Computed values

## Pca2_1 ZrO₂:Ce (6.25% of cation sites) with the dopants placed in successive adjacent cation planes perpendicular to the polar phase's c axis, zero stress, Zr₃₀Ce₂O₆₄ supercell, single domain, axis 1 ∥ long axis, axis 3 ∥ P (fluorite reference)
r²SCAN+rVV10 results
remark: not checked against measurements
piezoelectric strain coefficient d33: -3.2 pm/V
piezoelectric strain coefficient d31: -2.3 pm/V
piezoelectric strain coefficient d32: -3.3 pm/V
piezoelectric strain coefficient d15: -2.6 pm/V
piezoelectric strain coefficient d24: 8.6 pm/V
piezoelectric strain coefficient d33,f of a laterally clamped film, along c: -5.07 pm/V

## wurtzite GaN co-doped with Mg (4.17% of cation sites) and Zr (4.17% of cation sites), zero stress, one Ga₄₄Mg₂Zr₂N₄₈ special quasirandom structure (SQS), single-domain
GGA-PBEsol results
remark: the same calculation in r2SCAN+rVV10 missed its lab check
piezoelectric strain coefficient d33: 3.8 pm/V
piezoelectric strain coefficient d31: -1.8 pm/V
piezoelectric strain coefficient d15: -3.5 pm/V
piezoelectric strain coefficient d33,f of a laterally clamped film, along c: 2.73 pm/V

## Gd/F co-substituted polar orthorhombic HfO₂, Gd at 6.25% of the cation sublattice and F at 3.12% of the anion sublattice, zero stress, single Hf₃₀Gd₂O₆₂F₂ SQS, single domain, axis 1 ∥ long axis, axis 3 ∥ P (fluorite reference)
DFT-LDA results
remark: not checked against measurements
piezoelectric strain coefficient d33: -2.5 pm/V
piezoelectric strain coefficient d31: -1.5 pm/V
piezoelectric strain coefficient d32: -1.7 pm/V
piezoelectric strain coefficient d15: -1.5 pm/V
piezoelectric strain coefficient d24: 8.1 pm/V
piezoelectric strain coefficient d33,f of a laterally clamped film, along c: -3.60 pm/V

## Al/F co-substituted polar orthorhombic Hf₀.₅Zr₀.₅O₂, Al at 3.12% of the cation sublattice and F at 1.56% of the anion sublattice, zero stress, single Zr₁₆Hf₁₅AlO₆₃F SQS, single domain, axis 1 ∥ long axis, axis 3 ∥ P (fluorite reference)
GGA-PBEsol results
remark: not checked against measurements
piezoelectric strain coefficient d33: -2.1 pm/V
piezoelectric strain coefficient d31: -3.4 pm/V
piezoelectric strain coefficient d32: -2.4 pm/V
piezoelectric strain coefficient d15: -3.8 pm/V
piezoelectric strain coefficient d24: 8.4 pm/V
piezoelectric strain coefficient d33,f of a laterally clamped film, along c: -3.86 pm/V

## wurtzite GaN with Be on 12.5% of the cation sites and compensating vacancies on 4.17% of the N sites, zero stress, one Ga₄₂Be₆N₄₆ special quasirandom structure (SQS), single-domain
DFT-LDA results
remark: the same calculation in r2SCAN+rVV10 missed its lab check
piezoelectric strain coefficient d33: 2.8 pm/V
piezoelectric strain coefficient d31: -1.5 pm/V
piezoelectric strain coefficient d15: -3.4 pm/V
piezoelectric strain coefficient d33,f of a laterally clamped film, along c: 2.05 pm/V

## Hf,C-codoped wurtzite Al₀.₇₅Sc₀.₂₅N with 2.08% of the cation sites occupied by Hf and 2.08% of the anion sites by C, zero stress, one Al₃₅Sc₁₂HfCN₄₇ special quasirandom structure (SQS), single-domain
r²SCAN+rVV10 results
remark: this method missed its lab check
piezoelectric strain coefficient d33: 17.2 pm/V
piezoelectric strain coefficient d31: -6.2 pm/V
piezoelectric strain coefficient d15: -2.4 pm/V
piezoelectric strain coefficient d33,f of a laterally clamped film, along c: 10.31 pm/V

## Ga₀.₇₅Sc₀.₂₅N (wurtzite), Gd content 2.08% of cation sites, zero stress, one Ga₃₅Sc₁₂GdN₄₈ special quasirandom structure (SQS), single-domain
r²SCAN+rVV10 results
remark: this method missed its lab check
piezoelectric strain coefficient d33: 9.7 pm/V
piezoelectric strain coefficient d31: -3.9 pm/V
piezoelectric strain coefficient d15: -3.8 pm/V
piezoelectric strain coefficient d33,f of a laterally clamped film, along c: 6.09 pm/V

## polar orthorhombic Hf₀.₅Zr₀.₅O₂ whose cation sites are 3.12% La and 3.12% Gd, with 1.56% of the O sites vacant to compensate, zero stress, single Hf₁₅Zr₁₅LaGdO₆₃ SQS, single domain, axis 1 ∥ long axis, axis 3 ∥ P (fluorite reference)
HSE results
remark: not checked against measurements
piezoelectric strain coefficient d33: -1.9 pm/V
piezoelectric strain coefficient d31: -3.5 pm/V
piezoelectric strain coefficient d32: -2.5 pm/V
piezoelectric strain coefficient d15: -3.7 pm/V
piezoelectric strain coefficient d24: 6.3 pm/V
piezoelectric strain coefficient d33,f of a laterally clamped film, along c: -3.67 pm/V

## wurtzite GaN with Be on 16.7% of the cation sites and Ti on 16.7% of the cation sites, stress-free, one quasi-random Ga32Be8Ti8N48 cell, single domain
HSE results
remark: the same calculation in r2SCAN+rVV10 missed its lab check
piezoelectric strain coefficient d33: 4.7 pm/V
piezoelectric strain coefficient d31: -1.6 pm/V
piezoelectric strain coefficient d15: -0.9 pm/V
piezoelectric strain coefficient d33,f of a laterally clamped film, along c: 3.60 pm/V

## Nb/N co-substituted polar orthorhombic HfO₂, Nb at 12.5% of the cation sublattice and N at 6.25% of the anion sublattice, zero stress, single Hf₂₈Nb₄O₆₀N₄ SQS, single domain, axis 1 ∥ long axis, axis 3 ∥ P (fluorite reference)
HSE results
remark: not checked against measurements
piezoelectric strain coefficient d33: -1.0 pm/V
piezoelectric strain coefficient d31: -5.3 pm/V
piezoelectric strain coefficient d32: -1.6 pm/V
piezoelectric strain coefficient d15: -5.2 pm/V
piezoelectric strain coefficient d24: 6.2 pm/V
piezoelectric strain coefficient d33,f of a laterally clamped film, along c: -2.78 pm/V

## wurtzite GaN co-doped with Ca (16.7% of cation sites) and Ta (8.33% of cation sites), zero stress, one Ga₃₆Ca₈Ta₄N₄₈ special quasirandom structure (SQS), single-domain
GGA-PBEsol results
remark: the same calculation in r2SCAN+rVV10 missed its lab check
piezoelectric strain coefficient d33: 7.1 pm/V
piezoelectric strain coefficient d31: -3.2 pm/V
piezoelectric strain coefficient d15: -4.8 pm/V
piezoelectric strain coefficient d33,f of a laterally clamped film, along c: 4.40 pm/V

## wurtzite AlN with B on 8.33% of the cation sites, with the dopants filling adjacent basal planes in turn, stress-free, Al44B4N48 cell, single domain
HSE results
remark: the same calculation in r2SCAN+rVV10 missed its lab check
piezoelectric strain coefficient d33: 5.1 pm/V
piezoelectric strain coefficient d31: -2.1 pm/V
piezoelectric strain coefficient d15: -2.1 pm/V
piezoelectric strain coefficient d33,f of a laterally clamped film, along c: 3.93 pm/V